Computed values

1. monoclinic HfO2 [P21/c], La on Hf's site next to Nb on Hf's site, charge -1, spin 1/2, about C1 symmetry, nucleus: Nb with 7 O at 1.97 to 2.27 Å, part of the defect and with the most spin: HSE06 net unpaired spin inside the atomic Voronoi polyhedron 0.759 electrons, PAW-sphere s spin population of the atom 0.005 electrons, p-orbital spin population in the atom's PAW sphere 0.007 electrons, d-orbital spin population in the atom's PAW sphere 0.742 electrons
2. quartz (SiO2) [P3221, No. 154], zirconium-zirconium pair (Zr_Si–Zr_Si), charge +1, spin 1/2, about C1 symmetry, nucleus: Zr with 4 O at 1.91 to 2.10 Å, part of the defect, 2.1 Å from the atom with the most spin: HSE06 net unpaired spin inside the atomic Voronoi polyhedron -0.004 electrons, PAW-sphere s spin population of the atom -0.002 electrons, p-orbital spin population in the atom's PAW sphere 0.002 electrons, d-orbital spin population in the atom's PAW sphere -0.009 electrons, f component of the site's PAW-sphere spin magnetisation 0.001 electrons
3. monoclinic ZrO2 [P21/c, No. 14], gallium-vacancy pair (Ga_Zr–V_O), charge +2, spin 1/2, on the O site with 3 Zr at a mean 2.09 Å, about C1 symmetry, nucleus: Ga with 5 O at 1.92 to 2.03 Å, part of the defect, 1.97 Å from the atom with the most spin: HSE06 net unpaired spin inside the atomic Voronoi polyhedron -0.009 electrons, PAW-sphere s spin population of the atom -0.005 electrons, p-orbital spin population in the atom's PAW sphere -0.008 electrons
4. rutile SnO2, tin-site manganese (Mn_Sn), charge +1, spin 2, about C2v symmetry, nucleus: Sn with 6 O at 2.05 to 2.11 Å, 3.59 Å from the atom with the most spin, mean of 2 alike: DD-PBE0 on HSE06 geometries net unpaired spin inside the atomic Voronoi polyhedron 0.002 electrons
5. beta-Si3N4, boron-titanium pair (B_Si–Ti_Si), charge 0, spin 1/2, about Cs symmetry, nucleus: Si with 4 N at 1.73 to 1.74 Å, 3.36 Å from the atom with the most spin, mean of 2 alike: r²SCAN on HSE06 geometries net unpaired spin inside the atomic Voronoi polyhedron 0.000 electrons
6. hafnium zirconium oxide (HfZrO4) [Pc, No. 7], magnesium-tantalum pair (Mg_Hf–Ta_Hf), polar orthorhombic phase, Hf and Zr in alternate (001) planes, charge -2, spin 1/2, about C1 symmetry, nucleus: Hf with 7 O at 2.04 to 2.27 Å, 3.8 Å from the atom with the most spin: DD-PBE0 on HSE06 geometries net unpaired spin inside the atomic Voronoi polyhedron 0.005 electrons
7. diamond cubic Si [Fd-3m], Pt on Si's site next to S on Si's site, charge -1, spin 1/2, about Cs symmetry, nucleus: Si with 3 Si at 2.34 to 2.52 Å, 1 S at 2.66 Å and 1 Pt at 2.79 Å, 2.79 Å from the atom with the most spin: r²SCAN on HSE06 geometries (remark: this charge is never the stable one) net unpaired spin inside the atomic Voronoi polyhedron 0.006 electrons
8. diamond-cubic Ge [Fd-3m, No. 227], tin-hydrogen pair (Sn_Ge–H_i), at the measured lattice, charge 0, spin 1/2, about C3v symmetry, nucleus: Ge with 3 Ge at 2.43 to 2.45 Å and 1 Sn at 2.60 Å, 2.6 Å from the atom with the most spin, mean of 3 alike: PBEsol on HSE06 geometries (remark: this charge is never the stable one; not a gapped ground state in this method; sensitive to the k-mesh) net unpaired spin inside the atomic Voronoi polyhedron 0.016 electrons
9. sinoite (Si2N2O), silicon-site scandium (Sc_Si), charge 0, spin 1/2, about C1 symmetry, nucleus: Si with 1 O at 1.61 Å and 3 N at 1.71 to 1.75 Å, 1.75 Å from the atom with the most spin: r²SCAN on HSE06 geometries net unpaired spin inside the atomic Voronoi polyhedron -0.007 electrons
10. zinc-blende GaP [F-43m], O on P's site next to a vacancy of Ga, charge -1, spin 1/2, about C1 symmetry, nucleus: P with 4 Ga at 2.36 to 2.41 Å, 7.44 Å from the atom with the most spin: DD-PBE0 on HSE06 geometries net unpaired spin inside the atomic Voronoi polyhedron 0.034 electrons
11. zincblende SiGe [F-43m, No. 216], silicon-site mercury (Hg_Si), an ordered alloy, charge +1, spin 3/2, about Td symmetry, nucleus: Hg with 4 Ge at 2.59 to 2.60 Å, part of the defect and with the most spin: DD-PBE0 on HSE06 geometries (remark: the ground state is unsure; probably depends on the cell's size; sensitive to the k-mesh) net unpaired spin inside the atomic Voronoi polyhedron 0.286 electrons
12. hexagonal La2O3, fluorine-zirconium pair (F_O–Zr_La), charge +1, spin 1/2, on the O site with 6 La at a mean 2.73 Å, about C1 symmetry, nucleus: La with 7 O at 2.31 to 2.80 Å, 3.73 Å from the atom with the most spin: r²SCAN on HSE06 geometries net unpaired spin inside the atomic Voronoi polyhedron 0.011 electrons
13. β-SiC, carbon-vacancy pair (C_Si–V_Si), 3C polytype, charge -1, spin 3/2, about Cs symmetry, nucleus: Si with 4 C at 1.87 to 1.91 Å, 1.89 Å from the atom with the most spin, mean of 2 alike: r²SCAN on HSE06 geometries net unpaired spin inside the atomic Voronoi polyhedron 0.004 electrons
14. wurtzite AlN [P63mc, No. 186], hafnium-vacancy pair (Hf_Al–V_N), charge -1, spin 1/2, about C1 symmetry, nucleus: Hf with 4 N at 2.09 to 2.93 Å, part of the defect and with the most spin: PBEsol on HSE06 geometries net unpaired spin inside the atomic Voronoi polyhedron 0.303 electrons
15. HfSiO4 [I41/amd], P on Si's site next to a vacancy of O, charge 0, spin 1/2, about Cs symmetry, nucleus: P with 3 O at 1.61 to 1.64 Å, part of the defect, 3.06 Å from the atom with the most spin: DD-PBE0 on HSE06 geometries (remark: this charge is never the stable one) net unpaired spin inside the atomic Voronoi polyhedron 0.140 electrons
16. C [Fd-3m], Se on C's site, charge +1, spin 1/2, about Cs symmetry, nucleus: Se with 4 C at 1.79 to 1.84 Å, part of the defect and with the most spin: PBEsol on HSE06 geometries net unpaired spin inside the atomic Voronoi polyhedron 0.231 electrons
17. tetragonal TiSrO3, titanium-site rhodium (Rh_Ti), charge +1, spin 1, about C1 symmetry, nucleus: Ti with 6 O at 1.85 to 2.14 Å, 3.99 Å from the atom with the most spin, mean of 2 alike: PBEsol on HSE06 geometries (remark: some of the distortion may be the host's own) net unpaired spin inside the atomic Voronoi polyhedron -0.003 electrons
18. corundum (Al2O3), germanium-lanthanum pair (Ge_Al–La_Al), charge +2, spin 1/2, about C1 symmetry, nucleus: La with 11 O at 2.13 to 3.04 Å, part of the defect, 4.13 Å from the atom with the most spin: PBEsol on HSE06 geometries net unpaired spin inside the atomic Voronoi polyhedron 0.039 electrons
19. cubic InP [F-43m, No. 216], silicon-vacancy pair (Si_In–V_In), charge -1, spin 1/2, about C1 symmetry, nucleus: Si with 4 P at 2.24 to 2.33 Å, part of the defect, 4.98 Å from the atom with the most spin: PBEsol on HSE06 geometries net unpaired spin inside the atomic Voronoi polyhedron 0.000 electrons